Formula	Symmetry	Theory	Remark	Maximum zone-center phonon frequency (no LO-TO splitting) [cm-1]
vacancy-ordered double perovskite Rb2TiCl6	Fm-3m	PBEsol	without LO-TO splitting	330